With ωB97M-V//ωB97X-D3(BJ), we obtain for dissociative ionization of gas-phase SnCl<sub>3</sub> by electron impact to give SnCl<sub>2</sub>⁺ + Cl + 2e⁻ (remark: not checked against measurements) a thermochemical threshold energy at 0 K of 11.79 eV. With PBEsol (partly with r2SCAN force constants) + T-matrix and Boltzmann transport, we obtain for Fe on the Al site in wurtzite AlN (1 × 10^20 defects per cm^3, each with charge +1 and 4 unpaired electrons, no scattering by free carriers, mean over crystal directions) (remark: the same calculation in r2SCAN missed its lab check on dopants that give free carriers; leaves out scattering by the defect's spin or reorientation; the force constants are rough; sensitive to a small gap between the defect's levels) a lattice thermal conductivity at 300 K (with only the defect's mass change) of 209 W/(m K). With rev-vdW-DF2//r2SCAN+rVV10, we obtain for the reaction HF(g) → F(surface) + 1/2 H2(g) on initially bare Si0.5Ge0.5(100), with buckled dimers (p(2×2)), after adsorbing 4.9 F per nm² (1.23 nm² supercell) (remark: r2SCAN+rVV10 missed its lab check on metals; a rebuilt layer, which a real surface needn't reach; one random arrangement of the alloy) a mean reaction energy (from zero up to this coverage) of -1.55 eV. With GGA-PBEsol, we obtain for the band of the Si-C stretch of CH3 bonded to Si (mixed with the rock of CH3 bonded to Ru and Si; one mode per cell) at the reacting site before the step Cl* + SiMe3* → SiMe3Cl (earlier: SiMe3Cl dissociates at its bond to Cl) on bare Ru(0001) (1.0 nm² cell) a mean length of the stretching bonds of 1.892 Å. With TASK, we obtain for an N vacancy near the interface of SiO<sub>2</sub> on Si<sub>3</sub>N<sub>4</sub> (within a-Si<sub>3</sub>N<sub>4</sub>, 4.6 Å beyond interface 1, first shell of 3 Si) (remark: one site in one model; not converged with the cell's size; the same calculation in HSE06 missed its lab check) a transition level above valence band of amorphous Si3N4 (+1/0) of 2.09 eV. With r2SCAN+rVV10, we obtain for a top Hf atom (originally bonded to already come out onto the surface, 6.3 Å from its site, and has 6 F) carrying 4 NH2 (the surface has 4 F fewer) on fluorinated (-111)-oriented slab of monoclinic HfO<sub>2</sub> with 18.3 × 10¹⁴ fluorine atoms per cm² (1.31 nm² supercell with the surface rebuilt) (remark: the surface has many rebuilt forms, and lower ones may exist; the surface is metastable, as it has a lower form) a Bader charge of the Hf atom of 2.62 e, a total Bader charge of the ligands of -2.24 e, an outward displacement of the Hf atom of -0.63 Å, a length of the Hf atom's shortest bond to the surface of 2.23 Å and a number of the Hf atom's remaining bonds to the surface of 1. Calculations on an O atom (neighbours Zn at 1.87 Å (which has 4 O), In at 2.04 Å (5 O), In at 2.10 Å (4 O); 2.84 Å from the defect) at interstitial H (charge -1; as H on metal; nearest metals In at 1.7 Å, Ga at 2.8 Å, Ga at 3.5 Å and Zn at 3.7 Å) in a-InGaZnO<sub>4</sub> (low density, 4.75 g/cc) with LAK ΔSCF on r2SCAN geometries (remark: not checked against measurements; a learned potential made the glass; usually not the lowest form at this charge; without the cell's charged background, about 0.2 eV higher per unit of positive charge) yield a core-level O 1s binding-energy shift (relative to its element's mean in the defect-free film) of -1.01 eV. With transition-state theory on PBE0-D3(BJ), we obtain for the gas-phase reaction SiMe2(NMe2)2 + H2O → SiMe2(NMe2)(OH) + HNMe2 (remark: not checked against measurements; the barrier from the reactants' complex may be much higher) a log10 of the rate per molecule in s⁻¹ under 100 Pa of the co-reactant (200 °C) of -7.4, a log10 of the rate per molecule in s⁻¹ under 100 Pa of the co-reactant (300 °C) of -5.7 and a log10 of the rate per molecule in s⁻¹ under 100 Pa of the co-reactant (400 °C) of -4.6. Calculations on a Cl atom (bonded to 3 Mo of the surface) of reacted SiHCl3 (split into Cl2HSi (on O) and Cl (on Mo)) on 0.5 ML O(3-fold hollow)/Mo(110)-(2×1) (adsorption density 0.89 nm⁻²) with PBEsol ΔSCF on r2SCAN+rVV10 geometries (remark: not checked against measurements; other products may be lower) yield a core-level Cl 2p3/2 binding-energy shift (relative to Cl bonded to Si in gaseous SiHCl3, after adding the adsorbate-free surface's work function) of -2.25 eV. With HSE, we obtain for Y-for-Mo substitution in a freestanding 2H-phase MoSe<sub>2</sub> monolayer (remark: not checked against measurements) a formation energy when neutral (from hcp Y and bcc Mo) of 0.46 eV. With r2SCAN+rVV10, we obtain for lanthanum-doped HfO<sub>2</sub> in the polar Pca2_1 phase, La on 12.5% of cation sites with compensating V_O on 3.12% of O sites (σ = 0, Hf<sub>28</sub>La<sub>4</sub>O<sub>62</sub> SQS (one configuration), homogeneous P reversal through Pbcm, O anions traversing the metal planes) (remark: includes an atom's hop to another site) a volume per cation site (at the transition state) of 34.32 Å³ and a theoretical band gap (at the transition state) of 3.49 eV. With r²SCAN, we obtain for the 18 Zn atoms in amorphous In-Ga-Zn oxide (In:Ga:Zn = 1:2:1) (defect-free, quenched sample 4) (remark: not checked against measurements; a learned potential made the glass) a mean initial-state Zn 1s binding-energy shift (of the 17 bonded to 4 O, relative to the mean of all) of 0.03 eV. Calculations on a Zn atom (bonded to 4 O; 3.73 Å from the defect) at an O vacancy holding one H (charge -1; as H on metal; the missing O was bonded to 4 Zn; nearest metals Zn at 1.8 Å, Zn at 1.9 Å, Zn at 2.1 Å, Zn at 2.7 Å and Zn at 3.1 Å) in amorphous InZnO_x (In/Zn = 1/5) with r²SCAN (remark: such values missed their lab check; a learned potential made the glass; it may ionize in a larger cell; metals trap two of the electrons, and in HSE06 such forms are almost never as stable as charge +1) yield a quadrupole coupling C_Q of ⁶⁷Zn of 12.5 MHz and a field-gradient asymmetry η of 0.62. Calculations on decohesion at a (110) layer of interstitial hydrogen atoms in InP in F-43m, cubic (4.05 H/nm² (1 per primitive 2D cell) in the cleavage plane, charge-neutral cell, interlayer spacing of 2.09 Å at the cut, both faces terminated by In and P) with r²SCAN yield a traction (at a rigid opening of 2.2 Å) of 1.70 GPa. With LAK on r2SCAN geometries, we obtain for an O atom (bonded to 4 Ga; 2.81 Å from the defect) at an O vacancy holding two H (charge 0; as two H on metals; the missing O was bonded to 3 Ga; nearest metals Ga at 1.8 Å, Ga at 2.0 Å, Ga at 2.4 Å, Ga at 2.8 Å and Zn at 3.2 Å) in a-InGaZnO (In:Ga:Zn = 1:4:1) (remark: such values missed their lab check; a learned potential made the glass) a quadrupole coupling C_Q of ¹⁷O of 2.46 MHz. With PBEsol on r2SCAN+rVV10 geometries, we obtain for a free-standing (100) slab of tetragonal (P42/nmc) ZrO<sub>2</sub> with 8 cation layers (indexing cell 3.6 Å × 3.6 Å × 5.2 Å, HF uptake of 3 per 37 Å² per side) (remark: not checked against measurements) an energy of the crystal that it was cut from relative to the bulk monoclinic (P21/c) phase of 78.7 meV per cation. With HSE, we obtain for a Si dangling bond (backed by two Si and one O) with added F near the interface of La-doped HfO2/SiO2 on Si(001) (0.4 Å into the Si from interface 4, the lower (001) face of Si against SiO2) (remark: one site in one model; the site was built around H, so may be tight; a lower structure may be missing; not checked against measurements) a binding energy (positive if bound) relative to a free F atom (charge 0 before and after) of 6.19 eV, a binding energy (positive if bound) relative to a free F atom (Fermi level at the VBM of Si) of 5.94 eV, a binding energy (positive if bound) relative to a free F atom (Fermi level at mid-gap of Si) of 6.19 eV and a binding energy (positive if bound) relative to a free F atom (Fermi level at the CBM of Si) of 6.19 eV. With HISS, we obtain for hydrogen interstitial defect in a-Ga-Zn-O, Ga/Zn = 1/5 (realization no. 1 of the 150-atom cell) (remark: a learned potential made the glass; the activation energy is too high, to judge by measurements; the highest saddle's energy is only estimated) a long-range migration barrier from the deepest site (charge +1) of 1.52 eV. With B2GP-PLYP-D3(BJ)//ωB97X-D3(BJ), we obtain for the gas-phase dissociative ionization e⁻ + GaMe(NMe3) → GaMe + NMe3⁺ + 2 e⁻ (remark: not checked against measurements) a thermochemical threshold energy at 0 K of 8.22 eV. With ωB97X-D3(BJ), we obtain for the transition state of the gas-phase reaction Ru(EtCp)2 + C6H5OH → Ru(OC6H5)(EtCp) + EtCpH (singlet path; second reactant: a molecular model of a phenolic hydroxyl; surface modeled: an oxidised carbon mask, or a resist; EtCpH: 1-ethylcyclopentadiene) a magnitude of the imaginary frequency of 1184 cm-1 and a total Hirshfeld charge on the first reactant's atoms of 0.16 e. With r2SCAN+rVV10, we obtain for P21/c ZrO<sub>2</sub> with 6.25% of the cations replaced by Ga, charge-balanced by O vacancies at 1.56% site concentration (ε<sub>xx</sub> = ε<sub>yy</sub> = +3% referred to the polar phase's (111) plane, this phase's own lowest-energy orientation, one SQS realization, Zr<sub>30</sub>Ga<sub>2</sub>O<sub>63</sub>) (remark: not checked against measurements) a mean static permittivity (at fixed strain) of 22.5, a static permittivity normal to the film (at fixed strain, with its long axis at about 55° to the film's normal, its twofold axis at about 55° to the film's normal and the normal within its obtuse angle) of 22.0, a mean optical permittivity of 4.94, a lowest principal static permittivity (at fixed strain) of 19.5, a middle principal static permittivity (at fixed strain) of 22.0 and a highest principal static permittivity (at fixed strain) of 26.0. Calculations on the gas-phase dissociation SiMe2(OH)⁺ → SiMe(OH) + CH3⁺ with ωB97M-V//ωB97X-D3(BJ) (remark: not checked against measurements) yield a dissociation energy at 0 K of 5.82 eV. Calculations on interstitial H near the Si<sub>4</sub>O<sub>5</sub>N<sub>2</sub>/Si(001) interface (2.5 Å into Si from interface 2, 2 Si bonds at q = +1, 1 Si bonds at q = -1) with HISS (remark: one site in one model; its depth differs with its charge; the same calculation in HSE06 missed its lab check) yield an effective correlation energy U (charge 0) of -0.08 eV. With r2SCAN+rVV10, we obtain for a C atom (in CO; bonded to O, and to Ir of the surface; one of 2 alike) of reacted W(CO)6 (split into C4O4W (on Ir) and 2 × CO (on Ir)) on bare Ir(111) (coverage 0.98 per nm²) (remark: other products may be lower) a bond length C-O of 1.15 Å, a bond length C-Ir (to the surface) of 1.84 Å and a height above the adsorbate-free surface's top heavy atom of 2.0 Å. Calculations on the reaction N-SiCl3* + NH3 → N-SiCl2(NH2)* + HCl (co-reactant's ligand exchange; following N-H* + SiCl4 → N-SiCl3* + HCl; the grafted Si is bonded to one NH of the surface) on β-Si<sub>3</sub>N<sub>4</sub>(0001) surface with 6.0 NH<sub>2</sub>/nm² and 6.0 NH/nm² (1.50 nm² supercell) with transition-state theory on RPBE//r2SCAN+rVV10 (remark: r2SCAN+rVV10 missed its lab check on barriers; the products lie above the transition state) yield a log10 of the rate of crossing the barrier in s⁻¹ (from the gas at 1 Torr, per free site, 100 °C) of -8.3, a log10 of the rate of crossing the barrier in s⁻¹ (from the gas at 1 Torr, per free site, 200 °C) of -6.3, a log10 of the rate of crossing the barrier in s⁻¹ (from the gas at 1 Torr, per free site, 300 °C) of -4.9 and a log10 of the rate of crossing the barrier in s⁻¹ (from the gas at 1 Torr, per free site, 400 °C) of -4.0. Calculations on Ru_3 on Si(100)-(2×1) fully terminated by H at one H per dimer atom (lowest-energy structure found, surface reactions included) with r2SCAN+rVV10 (remark: an atom lies within the surface; it reacts with the surface, and a lower structure may well be missing) yield a shortest Ru-Ru distance within the cluster of 2.85 Å, a shortest distance to a surface H atom of 1.81 Å, a net Bader charge on the cluster of -2.38 e, a net Hirshfeld spin moment on the cluster of 0.3 μB and an adhesion energy against the free cluster frozen in this shape (positive if bound) of 12.23 eV. Calculations on SiCl2 adsorbed on Si-terminated C49-TiSi2(021) (axes a < c < b) with optB88-vdW//rev-vdW-DF2 (remark: the same calculation in rev-vdW-DF2 missed its lab check on binding energies) yield a harmonic free energy of adsorption at 10 Pa (200 °C) of -0.77 eV, a harmonic free energy of adsorption at 10 Pa (300 °C) of -0.52 eV and a harmonic free energy of adsorption at 10 Pa (400 °C) of -0.26 eV. Calculations on the gas-phase dissociative electron attachment e⁻ + MgCl(OEt) → MgCl⁻ + OEt with PBE0-D3(BJ)//ωB97X-D3(BJ) (remark: not checked against measurements; a structure keeps a stray imaginary mode) yield a thermochemical threshold energy at 0 K of 2.21 eV. With B3LYP-D4/C-PCM with no outer waters, we obtain for aqueous [Ti(C2H5O2)(OH)3] (distorted trigonal bipyramidal, singlet, ligand bound by 1 alcohol O and 1 alcohol OH, protonated at coordinated alcohol O; ligand, in any protonation state: ethylene glycol) a O-H bond length of the most positive H of 0.970 Å, a zero-point energy of 297.1 kJ/mol and a coordination number of Ti of 5. Calculations on an extra Bi atom in OSG (SiCOH) with a methyl group on every Si (q = 0 e, averaged over the simulation cells) with r²SCAN (remark: not checked against measurements; the glass is a bond-switching model) yield a barrier to migrate 10 Å from its lowest site of 1.49 eV. Calculations on C in place of one Si atom 0.4 Å below the Sc-terminated ScSi(010) surface (axes c < a < b) with rev-vdW-DF2 (remark: this method missed its lab check on pure metals) yield a substitution energy (C taken from gaseous CH4 minus 2 H2, Si returned to solid Si) of 3.12 eV. With B2GP-PLYP-D3(BJ)//ωB97X-D3(BJ), we obtain for the gas-phase negative-ion formation process SbS + e⁻ → S⁻ + Sb (remark: not checked against measurements) a thermochemical threshold energy at 0 K of 1.58 eV.